4H-SiC(11-20), clean before adsorbing 7.5 O nm⁻², 1.07 nm² cell
functional: r2SCAN+rVV10
remark: a rebuilt layer, which a real surface needn't reach; from a provisional projection
average ICOHP of the O-Si bonds for added O coordinated to 2 Si: -8.45 eV
avg. O-Si bond order from ICOBI, added O on 2 Si: 0.75